First-principles data

We ran rev-vdW-DF2 on the band of the O-H stretch of hydrogen-bonded OH bonded to Si (the higher in wavenumber of 2 such; 2 modes per cell) at the reacting site after the step O-SiHCl2* + H2O → O-SiHCl(OH)* + HCl (earlier: SiHCl3 binds at O-H and loses Cl as HCl) on amorphous SiO2 with 4.1 OH per nm² (1.5 nm² cell) (remark: not checked against measurements; one small patch, and a learned potential made the glass; the product may have lower forms) and found that its IR intensity per cell from the dynamic dipole normal to the surface is 93 km/mol.

We ran optB88-vdW//r2SCAN+rVV10 on the reaction SiMe3(NMe2) → SiMe3* + NMe2* (SiMe3(NMe2) = (dimethylamino)trimethylsilane) on bare tetragonal W2N(001), of the β-Mo2N type (1.46 nm² cell) (remark: r2SCAN+rVV10 missed its lab check on barriers; a lower path may exist; a structure isn't fully relaxed; its electronic state is in doubt; the slab has a lower form) and found that its barrier height measured from the adsorbed state is 0.98 eV and its energy of the transition state with respect to the separated reactants is -0.52 eV.

When the reaction NH2* + ethanedithiol → C2H5S2* + NH3 (ethanedithiol = 1,2-ethanedithiol) on a-Si<sub>3</sub>N<sub>4</sub> slab terminated by NH<sub>2</sub> (4.3 nm⁻²) and NH (4.3 nm⁻²) (1.16 nm² surface unit cell) is calculated with optB88-vdW//r2SCAN+rVV10 (remark: not checked against measurements; its edge-sharing tetrahedra may be unusually reactive; one patch of a glass that a learned potential made; the slab has a lower form), the reaction energy between isolated reactants and isolated products is -0.29 eV.

We ran DD-r2SCAN on Cr in an interstitial position in Si (net magnetization 5 μB (q = +1), 4 μB (q = 0)) (remark: such values missed their lab check) and found that its PL FWHM (0 K, hole capture, initial charge 0) is 0.07 eV.

We ran DD-PBE0 on HSE06 geometries on an oxygen divacancy in ZrHfO<sub>4</sub> (Pc) (polar orthorhombic phase, Hf and Zr in alternate (001) planes, charge -1, spin 1/2, on the O site with 2 Hf and 2 Zr at a mean 2.19 Å and the O site with 2 Hf and 2 Zr at a mean 2.19 Å, about C1 symmetry, nucleus: Zr with 5 O at 2.12 to 2.28 Å, with the most spin) (remark: hardly checked against measurements for such a metal; this charge is never the stable one; the orbital term is left out, and may be large; the isotropic part lacks core polarization) and found that its Zr-91 spin-dipolar hyperfine constant A<sub>dip</sub> (A∥ = A<sub>iso</sub> + 2A_dip) is 10.3 MHz.

When the Si adatom on the Rh/Si-terminated (101) surface of MnP-type RhSi (top atoms rearranged into the most stable geometry found in the bulk-terminated surface cell) is calculated with PBEsol (remark: the same calculation in r2SCAN missed its lab check on pure metals' adatoms; a lower path may exist), the migration barrier perpendicular to [010] is 0.87 eV and the effective diffusion barrier across [010], formation energy plus migration barrier, stoichiometric crystal at 300 °C is 1.88 eV.

We ran r2SCAN+rVV10 on the ligand transfer O* + COCl2 → O-COCl* + Cl*, which hands Cl to a top Zn atom (originally bonded to 3 O) on ZnO(10-10) (wurtzite, P6_3mc, bare surface) (surface unit cell of 1.34 nm²) and found that its Cl-Zn distance of the newly formed bond in the product is 2.28 Å and its C-O distance of the newly formed bond in the product is 1.29 Å.

When a C atom (in C8H10O2Ru; bonded to 3 C and Ru; one of 2 alike) of the adsorbed product of the step Ru(dmbd)(CO)3 → Ru(dmbd)(CO)2* + CO* (dmbd = 2,3-dimethylbutadiene) on O(2×2)/Ru(0001) surface with hcp-site O at 1/4 ML coverage (adsorption density 0.99 nm⁻²) is calculated with PBEsol ΔSCF on r2SCAN+rVV10 geometries (remark: its lab check passed, but had no case like this; the product may have lower forms), the C 1s BE (vs. E<sub>F</sub>, one-point calibration to experiment) is 284.60 eV.

When MoO<sub>2</sub>Cl on Mo(321) is calculated with rev-vdW-DF2 (remark: this method missed its lab check), the adsorption energy E<sub>ads</sub> (negative = bound) is -6.69 eV and the ΔE<sub>form</sub> (ref. Mo(s), HCl(g), H<sub>2</sub>O(g), H<sub>2</sub>(g)) is -4.92 eV.

We ran optB88-vdW//rev-vdW-DF2 on CO<sub>2</sub>(a) → CO(a) + O(a) on the Rh(211) surface with a preadsorbed oxygen density of 15.0 atoms/nm² (1.07 nm² surface supercell) (remark: the same calculation in rev-vdW-DF2 missed its lab check on clean surfaces' barriers; the surface itself rearranges; the barrier may be too high, as the path starts above the reactants' lowest state; the layer rearranges into a higher form than its reference, and a lower one may exist; the search may have missed a lower arrangement of the layer) and found that its activation energy (E<sub>a</sub>) relative to the adsorbed reactant state is 2.67 eV.

When the etch step CCl4(g) → CCl3 (on 1 Ga and 1 O) + Cl (on 2 Zn) (CCl4 breaking its C-Cl bond) on amorphous InGaZnO<sub>4</sub> at zero adsorbate coverage (surface unit cell of 1.16 nm²) is calculated with transition-state theory on rev-vdW-DF2//r2SCAN+rVV10 (remark: not checked against measurements; one patch of a glass that a learned potential made; the saddle may be that of another motion), the log10 of the rate per empty site in s⁻¹ for gas-phase reactant at 1 Torr crossing the barrier at 600 °C is 4.0, the log10(k/s⁻¹) from the adsorbed state at 25 °C is 6.0, the log10(k/s⁻¹) from the adsorbed state at 250 °C is 9.0 and the log10(k/s⁻¹) from the adsorbed state at 600 °C is 10.6.

When the transition state of the gas-phase reaction Ru(chd)(CO)2 + Si(OH)(CH3)(OSiH3)2 → RuH(OSi(CH3)(OSiH3)2)(chd)(CO)2 (singlet path; second reactant: a molecular model of a silanol beside a methyl; surface modeled: a low-k organosilicate; chd: 1,3-cyclohexadiene) is calculated with ωB97X-D3(BJ), the imaginary frequency magnitude is 1154 cm⁻¹ and the Hirshfeld fragment charge (first reactant) is 0.33 e.

When a C atom (bonded to 2 H and 2 C) of intact adsorbed EtCOOH on HfO<sub>2</sub> (amorphous, 6.7 surface OH per nm²) (adsorption density 0.84 nm⁻²) is calculated with r2SCAN on r2SCAN+rVV10 geometries (remark: one small patch, and a learned potential made the glass), the C Bader charge (ground state) is 0.06 e, the Bader charge on C in the core-hole state, including the charge of the hole is -1.06 e and the Bader electrons gained by the adsorbate upon core-hole creation (overestimates the charge transfer) is 0.13.

When D019 MoRh3 (P63/mmc) is calculated with r2SCAN with spin–orbit coupling (remark: not checked against measurements), the Fermi surface area (both spin channels included) is 33.5 Å⁻², the Fermi velocity averaged over the Fermi surface is 4.31 ×10⁵ m/s and the density of states at the Fermi level is 0.830 states/(eV atom).

We ran r2SCAN+rVV10 on an isolated slab of 6 cation layers cut parallel to the (-201) plane of β-Ga<sub>2</sub>O<sub>3</sub> (space group C2/m) (indexing cell 12.2 × 3.0 × 5.8 Å, surface cell 2×1, H<sub>2</sub>O coverage per face: 1 per 45 Å²) (remark: not checked against measurements; sensitive to the arrangement of H) and found that its absolute vacuum-level difference between the two surfaces is 0.01 eV and its IP − IP_bare (each from the bulk valence band edge and averaged over both faces) is -0.53 eV.

We ran RPBE//rev-vdW-DF2 on the surface reaction CCCCC_ads → CCC_ads + C2_ads on Al<sub>3</sub>Ti(110), Al termination (remark: not checked against measurements) and found that its reaction energy with each species adsorbed separately is -0.78 eV.

We ran RPBE on the AsGaIn≡As• defect near the interface of Al<sub>2</sub>O<sub>3</sub> on As-ended In<sub>0.5</sub>Ga<sub>0.5</sub>As(001) (1.3 Å into the In0.5Ga0.5As from interface 1, the upper As-terminated (001) face of In0.5Ga0.5As against Al2O3, total charge 0, reaction: As-H + H′2 → As-H′ + HH′) (remark: one path at one site in one model; not checked against measurements) and found that its E<sub>a</sub>,fwd is 2.05 eV, its activation energy of the reverse reaction is 1.57 eV and its ΔE<sub>rxn</sub> is 0.47 eV.

We ran binary-encounter-Bethe (BEB) theory on Hartree-Fock orbitals with an ωB97M-V threshold on gaseous Mo(NtBu)2(NH2)2 (name: diamidobis(tert-butylimido)molybdenum) (remark: not checked against measurements; Hartree-Fock's electronic state may differ from DFT's) and found that its total electron-impact ionization cross section at 10 eV is 0.388 Å², its total electron-impact ionization cross section at 12 eV is 1.40 Å², its total electron-impact ionization cross section at 15 eV is 4.09 Å², its total electron-impact ionization cross section at 20 eV is 11.4 Å², its total electron-impact ionization cross section at 30 eV is 22.4 Å² and its total electron-impact ionization cross section at 50 eV is 31.9 Å².

We ran transition-state theory with Eckart tunneling on ωB97M-V//ωB97X-D3(BJ) on the gas-phase abstraction Ru(EtCp)2 + OH → Ru(cyclo[C(CH2CH2)CHCHCHCH])(EtCp) + H2O (remark: not checked against measurements) and found that its decadic logarithm of the fraction of reactive collisions in the infinite-pressure limit at 100 °C is -3.6, its decadic logarithm of the fraction of reactive collisions in the infinite-pressure limit at 200 °C is -3.7, its decadic logarithm of the fraction of reactive collisions in the infinite-pressure limit at 300 °C is -3.7 and its decadic logarithm of the fraction of reactive collisions in the infinite-pressure limit at 400 °C is -3.8.

When a N atom occupying an O lattice site in alpha-Al<sub>2</sub>O<sub>3</sub> (R-3c) (direction-averaged, defect charge -1, carrier-phonon scattering not included) is calculated with PBEsol (partly with r2SCAN force constants) + T-matrix and Boltzmann transport (remark: the same calculation in r2SCAN missed its lab check on dopants that give free carriers; the defect's scattering is probably a little low), the lattice thermal conductivity κ<sub>L</sub> (300 K, 1e17 defects/cm³) is 36.5 W/m·K, the phonon heat conductivity for 1 × 10¹⁸ defects per cubic centimetre at room temperature is 36.4 W/m·K, the κ<sub>L</sub> at room temperature with 1 × 10¹⁹ defects/cm³ is 36.3 W/m·K, the κ<sub>L</sub> at room temperature with 1 × 10²⁰ defects/cm³ is 35.2 W/m·K and the phononic thermal conductivity at room temperature with 1 × 10²¹ defects per cubic centimetre is 29.5 W/m·K.

When an O atom (neighbours Ga at 1.90 Å (which has 4 O), Zn at 1.97 Å (3 O), Zn at 2.05 Å (4 O), Zn at 2.13 Å (4 O); 3.48 Å from the defect) at interstitial H (charge -1; as H on metal; nearest metals Zn at 1.7 Å, Zn at 1.9 Å, Zn at 2.3 Å, Zn at 2.8 Å and Zn at 3.0 Å) in amorphous oxide of Ga and Zn in the atomic ratio 1:1 is calculated with LAK on r2SCAN geometries (remark: such values missed their lab check; a learned potential made the glass; usually not the lowest form at this charge; includes a lasting rearrangement of the glass), the ¹⁷O quadrupolar coupling constant C_Q is 1.86 MHz and the quadrupolar asymmetry is 0.67.

When CH3O adsorbed on Ni/Si-terminated NiSi(111) is calculated with rev-vdW-DF2, the d<sub>min</sub>(O–Si), adsorbate O to surface Si is 1.65 Å, the d_C–H of the adsorbed species is 1.10 Å and the d_C–O of the adsorbed species is 1.43 Å.

When an ordered monolayer of the phosphonic acid C2H7O3P (R-PO(OH)2 → RPO3H* + ½ H2, R = ethyl) on bare Co(0001) surface (Γ = 3.17 molecules nm⁻², 1/cell) is calculated with rev-vdW-DF2, the avg. no. of bonds to substrate is 2 per molecule and the mean d(O_mol–Co_surf) is 2.01 Å.

When the O atom (of those within 4 Å) whose 1s level changes most at an O vacancy holding one H (charge -1; with two electrons trapped on metals) in a-In–Ga–Zn–O with cation ratio In:Ga:Zn = 2:3:1 is calculated with HSE06 on r2SCAN geometries (remark: such values missed their lab check; a learned potential made the glass; most sites may ionize in a larger cell; some sites include a lasting rearrangement of the glass; most sites are probably less stable than at charge +1), the mean magnitude of the ¹⁷O quadrupolar coupling constant C_Q over 6 sites is 4.54 MHz, the ¹⁷O NMR quadrupolar coupling magnitude abs(C_Q), lowest of 6 sites is 3.04 MHz, the maximum absolute nuclear quadrupole coupling constant C_Q of oxygen-17 among 6 sites is 6.02 MHz and the ¹⁷O C_Q magnitude std. dev. (1σ, 6 sites) is 1.26 MHz.